Computed values

[scalar-relativistic r²SCAN] an isolated pair of neutral V and Tl atoms, lowest electronic state found, classical scattering by the repulsive part of the potential, V striking Tl at rest, by laboratory energy (remark: not checked against measurements): −(1/N)(dE/dx)_n at E = 125 eV = 192 eV Å², −(1/N)(dE/dx)_n at E = 375 eV = 353 eV Å², −(1/N)(dE/dx)_n at E = 1249 eV = 646 eV Å², −(1/N)(dE/dx)_n at E = 3748 eV = 1050 eV Å²
[r²SCAN-D4//ωB97X-D3(BJ)] gas-phase dissociative electron attachment e⁻ + Al(NEtMe)3 → Al(NEtMe)2 + NEtMe⁻ (remark: not checked against measurements): 0 K thermochemical threshold energy = 3.08 eV
[r²SCAN+rVV10] clean Ge(001)-2×1, reaction SiH4(g) → SiH3* + H* (dissociative adsorption; SiH3 goes to the Sn atom and H to the Ge atom) at neighbouring atoms of two dimers in one row (bare Ge and bare Sn), 2.56 nm² cell: transition-state interatomic distance of the Si–Sn bond made in the reaction = 2.98 angstrom, transition-state interatomic distance of the H–Ge bond made in the reaction = 1.77 angstrom, transition-state interatomic distance of the Si–H bond broken in the reaction = 1.74 angstrom, ν_i(TS), lower bound = 347 cm⁻¹
[PBEsol + dilute-defect thermodynamics] NiSi2 (space group Fm-3m), nickel monovacancy (V_Ni) (remark: not checked against measurements; the real crystal may never be dilute in its defects): E_f,eff (low T, stoichiometric composition) = 0.78 eV
[PBEsol] MoSi2 (space group I4/mmm), silicon-site silver (Ag_Si) (remark: not checked against measurements; may not be converged with the cell's size): E_f − E_f,min for Ag sites, Mo-rich limit bounded by zero native defect formation energy = 0.00 eV, E_f − E_f,min for Ag sites, Si-rich limit bounded by zero native defect formation energy = 3.70 eV, formation energy relative to the most stable Ag site, at the midpoint of the chemical potential range = 0.00 eV
[HSE06] HfZrO4 (space group P-1), W on Zr's site, an ordered alloy: highest thermodynamically stable charge state = 2 e, lowest stable net charge = -1 e
[r²SCAN with half a core hole] non-crystalline In–Ga–Zn oxide with [In]:[Ga]:[Zn] = 1:2:1, O atom (neighbours Ga at 1.84 Å (which has 4 O), Ga at 1.85 Å (4 O), Zn at 1.99 Å (4 O)), no defects, quench #1, broadening = 1 eV, energy calibrated to expt. ZnO peak (remark: such values missed their lab check; a learned potential made the glass): O K-edge absorption threshold (taken at a cross-section of 0.25 Mb) = 533.12 eV, center of gravity of the O K-edge absorption from 528 to 548 eV = 539.14 eV, O K-edge XANES peak energy (peak 1 of 2) = 538.2 eV, O K-edge NEXAFS peak energy (2nd peak out of 2) = 544.6 eV
[r²SCAN] non-crystalline In–Ga–Zn oxide with [In]:[Ga]:[Zn] = 1:1:2, In atom (bonded to 6 O; to 5 O without the defect; 3.84 Å from the defect) at an O vacancy (charge +2; the missing O was bonded to 3 In and 1 Zn; nearest metals In at 2.1 Å, In at 2.2 Å, Zn at 2.4 Å, In at 2.8 Å and Zn at 3.5 Å) (remark: such values missed their lab check, which had only other elements; a learned potential made the glass; includes a lasting rearrangement of the glass): ¹¹⁵In NMR quadrupolar coupling parameter C_Q = 157 MHz, quadrupole asymmetry parameter η = 0.38
[optB88-vdW//rev-vdW-DF2] CH3N(CH2)CH2C(CH2)O* + O* → CH2N(CH2)CH2C(CH2)O* + OH* step on the (111) surface of Cu (remark: the same calculation in rev-vdW-DF2 missed its lab check): ΔE‡ from the separately adsorbed reactants = 0.63 eV
[B3LYP-D4/C-PCM] SiF3–OSi(OH)F2 + H2O (aqueous Si–O cleavage, SiO2 cluster model), model with 3 extra explicit waters, reacting associatively in pure water (remark: this method missed its lab check): free energy difference at 25 °C between the two points that fix the ωB97M-V barrier (upper minus lower) = 33.2 kJ mol⁻¹
[ωB97M-V//r²SCAN+rVV10] a-Si3N4 with 4.3 NH2/nm² and 4.3 NH/nm², reaction [C6H5S]* + Mo(CO)6 → [C6H5S]Mo(CO)5* + CO at a full inhibitor layer of benzenethiol (bound by PhSH + NH2* → C6H5S* + NH3; 3.4 per nm²), simulation cell cross-section 1.16 nm² (remark: not checked against measurements; an unconfirmed saddle; its edge-sharing tetrahedra may be unusually reactive; one patch of a glass that a learned potential made; the slab has a lower form): apparent barrier (transition state vs. separated reactants) = 2.21 eV, barrier height measured from the adsorbed state = 2.76 eV
[DLPNO-CCSD(T)/CBS//B3LYP-D4 plus ωB97M-V/SMD solvation] aqueous-phase scission of the Si-O linkage by HF with H3O⁺ in the Si(OSiH3)2(CH3)-OSiH3 cluster representing a low-κ organosilicate dielectric, 1 M pre-complexed etchant, +3 explicit H2O, direct reaction, no adduct formed (remark: this method missed its lab check; the change with temperature is unreliable): log10 k (Eyring, per bond, k in s⁻¹, 80 °C, 1 M preassociated etchant) = -2.4